Calculated properties

GaAl3O6 (space group Cm); DFT-HSE06; net magnetic moment μ: 0.00 μB/atom
BaSiF6 (space group R-3m); DFT-r2SCAN; net magnetic moment μ: 0.00 μB/atom
Al2 Ge4 O9 (space group No. 146); DFT-HSE06; net magnetic moment μ: 0.00 μB/atom
Nd2 Sb1 Te5 (space group No. 38); optB86b-vdW (remark: 4f moments left out); net magnetic moment μ: 0.00 μB/atom
BaMg2Bi2 (space group P-3m1); DFT-r2SCAN; net magnetic moment μ: 0.00 μB/atom
Nb2 O7 Tl2 (space group No. 74); SCAN; net magnetic moment μ: 0.00 μB/atom
cobalt dioxide (space group No. 58); r2SCAN+U; net magnetic moment μ: 0.33 μB/atom
Cd2 Hg1 Se4 Zn1 (space group No. 82); r2SCAN+rVV10; net magnetic moment μ: 0.00 μB/atom
Al4 Mg1 Te7 (space group No. 5); HSEsol; net magnetic moment μ: 0.00 μB/atom
Sr2HgSbO6 (space group C2/m); r2SCAN+rVV10 (remark: the magnetic order is undecided); net magnetic moment μ: 0.00 μB/atom
CuAu2TaTe4 (space group P42/n); DFT-r2SCAN; net magnetic moment μ: 0.00 μB/atom
Cr1 Cu3 Ho1 O12 Ti3 (space group No. 1); r2SCAN+U (remark: 4f moments left out); net magnetic moment μ: 0.00 μB/atom
Cu1 La1 O1 Sb1 (space group No. 129); r2SCAN+rVV10; net magnetic moment μ: 0.00 μB/atom
Li2 S1 Se1 Zn1 (space group No. 156); DFT-r2SCAN; net magnetic moment μ: 0.00 μB/atom
Ba6 K1 Nb3 O13 (space group No. 99); DFT-r2SCAN; net magnetic moment μ: 0.00 μB/atom
Ga3 P1 Te3 (space group No. 9); DFT-r2SCAN; net magnetic moment μ: 0.00 μB/atom
Er1 K1 O2 (space group No. 166); DFT-r2SCAN (remark: 4f moments left out); net magnetic moment μ: 0.00 μB/atom
Ag2 Au1 S4 Ta1 (space group No. 31); r2SCAN+rVV10; net magnetic moment μ: 0.00 μB/atom
Bi1 Li1 S2 (space group No. 141); DFT-r2SCAN; net magnetic moment μ: 0.00 μB/atom
Mg5Ga6O14 (space group P-1); DFT-r2SCAN; net magnetic moment μ: 0.00 μB/atom
B2 C1 Nb2 (space group No. 166); DFT-r2SCAN; net magnetic moment μ: 0.00 μB/atom
Ag1 In1 Se4 Sn1 (space group No. 82); r2SCAN+rVV10; net magnetic moment μ: 0.00 μB/atom
Al1 K1 Te2 (space group No. 122); r2SCAN+rVV10; net magnetic moment μ: 0.00 μB/atom
Na1 O2 Ta1 (space group No. 194); DFT-HSE06; net magnetic moment μ: 0.00 μB/atom
arsenic selenide (space group No. 63); DFT-r2SCAN; net magnetic moment μ: 0.00 μB/atom
As2 Sc4 Se3 (space group No. 71); DFT-r2SCAN; net magnetic moment μ: 0.00 μB/atom
α-LiGaO2 (space group R-3m); r2SCANh; net magnetic moment μ: 0.00 μB/atom
Be1 Na1 Sb1 (space group No. 194); r2SCAN+rVV10; net magnetic moment μ: 0.00 μB/atom
Cr1 Ge1 N4 Ta1 (space group No. 91); DFT-r2SCAN; net magnetic moment μ: 0.00 μB/atom
Li4 N1 O7 Ti4 (space group No. 25); DFT-r2SCAN; net magnetic moment μ: 0.04 μB/atom
Ir1 Sc1 Si1 (space group No. 62); DFT-r2SCAN; net magnetic moment μ: 0.00 μB/atom
Ge1 Si1 Te3 (space group No. 147); r2SCAN+rVV10; net magnetic moment μ: 0.00 μB/atom